DFT results

| crystal | case | functional | remark | C44 [GPa] | C55 [GPa] | C66 [GPa] |
|---|---|---|---|---|---|---|
| Pca2₁ HfO2 with 6.25% Ca on cation sites, compensated by vacancies on 3.12% of O sites | ε_biax = -2%, (001) film, one Hf30Ca2O62 SQS, monodomain, axes: 1 long, 3 along P (P = 0 in fluorite) | r2SCAN+rVV10 | not checked against measurements | 94 | 91 | 129 |
| polar o-HfO2 co-doped on the cation sublattice with Al (6.25%) and Ta (6.25%) | ε_biax = 0%, (001) film, one Hf28Al2Ta2O64 SQS, monodomain, axes: 1 long, 3 along P (P = 0 in fluorite) | DFT-r2SCAN | not checked against measurements | 91 | 72 | 121 |
| polar orthorhombic (space group No. 29) HfO2 with Y on 6.25% of cation sites, compensating V_O on 1.56% and uncompensated V_O on 3.12% of O sites | unstressed, one Hf30Y2O61 special quasi-random structure, single-domain, long axis labelled 1, positive 3 along the polarization relative to the fluorite parent phase | r2SCAN+rVV10 | not checked against measurements; an electronic state is unsure | 93 | 87 | 125 |
| Ti-doped polar orthorhombic Hf0.5Zr0.5O2 (Pca2₁) with Ti on 6.25% of cation sites | ε_biax = -3%, (111) film, one Hf15Zr15Ti2O64 SQS, monodomain, axes: 1 long, 3 along P (P = 0 in fluorite) | DFT-r2SCAN | not checked against measurements | 92 | 98 | 138 |
| Pca2₁ ZrO2 with 6.25% Lu on cation sites, compensated by vacancies on 1.56% of O sites | ε_biax = -2%, (111) film, one Zr30Lu2O63 SQS, monodomain, axes: 1 long, 3 along P (P = 0 in fluorite) | r2SCAN+rVV10 | not checked against measurements | 84 | 87 | 121 |
| Pca2₁ HfO2 with 12.5% Al on cation sites, compensated by vacancies on 3.12% of O sites | ε_biax = -2%, (001) film, one Hf28Al4O62 SQS, monodomain, axes: 1 long, 3 along P (P = 0 in fluorite) | DFT-PBEsol | not checked against measurements; a more distorted form of the stress-free polar phase is lower | 81 | 51 | 113 |
| Y,Ga-codoped polar orthorhombic (Pca2_1) Hf0.5Zr0.5O2 with Y on 3.12% and Ga on 3.12% of the cation sites and compensating vacancies on 1.56% of the O sites | unstressed, one Hf15Zr15YGaO63 special quasi-random structure, single-domain, long axis labelled 1, positive 3 along the polarization relative to the fluorite parent phase | DFT-PBEsol | not checked against measurements | 75 | 74 | 112 |
| polar o-ZrO2 co-doped on the cation sublattice with La (6.25%) and Ta (6.25%) | unstressed, one Zr28La2Ta2O64 special quasi-random structure, single-domain, long axis labelled 1, positive 3 along the polarization relative to the fluorite parent phase | DFT-HSE06 | not checked against measurements | 84 | 73 | 110 |
| C-doped polar orthorhombic Hf0.5Zr0.5O2 (Pca2₁) with C on 6.25% of cation sites | unstressed, one Hf15Zr15C2O64 special quasi-random structure, single-domain, long axis labelled 1, positive 3 along the polarization relative to the fluorite parent phase | DFT-PBEsol | not checked against measurements | 73 | 74 | 103 |
| Gd,Sc-codoped polar orthorhombic (Pca2_1) ZrO2 with Gd on 3.12% and Sc on 3.12% of the cation sites and compensating vacancies on 1.56% of the O sites | unstressed, one Zr30GdScO63 special quasi-random structure, single-domain, long axis labelled 1, positive 3 along the polarization relative to the fluorite parent phase | DFT (LDA) | not checked against measurements | 80 | 84 | 117 |
| Pca2₁ HfO2 with 6.25% Er on cation sites, compensated by vacancies on 1.56% of O sites | ε_biax = -2%, (001) film, one Hf30Er2O63 SQS, monodomain, axes: 1 long, 3 along P (P = 0 in fluorite) | DFT-r2SCAN | not checked against measurements | 94 | 93 | 139 |
| Pca2₁ HfO2 with 6.25% Pb on cation sites, compensated by vacancies on 3.12% of O sites | unstressed, one Hf30Pb2O62 special quasi-random structure, single-domain, long axis labelled 1, positive 3 along the polarization relative to the fluorite parent phase | DFT-HSE06 | not checked against measurements | 91 | 79 | 110 |
| polar orthorhombic (Pca21) Hf0.5Zr0.5O2 with V on 12.5% of the cation sites and compensating vacancies on 3.12% of the cation sites | stress-free, one quasi-random Zr14Hf13V4O64 cell, single domain, axis 1 the long one and 3 along the polarization as counted from fluorite | r2SCAN+rVV10 | not checked against measurements | 61 | 19 | 72 |
| Al,Sc-codoped polar orthorhombic (Pca2_1) HfO2 with Al on 6.25% and Sc on 6.25% of the cation sites and compensating vacancies on 3.12% of the O sites | unstressed, one Hf28Al2Sc2O62 special quasi-random structure, single-domain, long axis labelled 1, positive 3 along the polarization relative to the fluorite parent phase | r2SCAN+rVV10 | not checked against measurements | 54 | 47 | 72 |
| polar orthorhombic (Pca21) HfO2 with Sr on 3.12% of the cation sites and compensating vacancies on 1.56% of the O sites | (111) film at -3% biaxial strain, one quasi-random Hf31SrO63 cell, single domain, axis 1 the long one and 3 along the polarization as counted from fluorite | DFT-r2SCAN | not checked against measurements | 96 | 95 | 133 |
| polar orthorhombic (Pca21) HfO2 with Zr on 75% of the cation sites, with the dopants filling adjacent cation planes in turn, normal to the polar phase's a axis | stress-free, Zr24Hf8O64 cell, single domain, axis 1 the long one and 3 along the polarization as counted from fluorite | DFT-r2SCAN | not checked against measurements | 89 | 87 | 126 |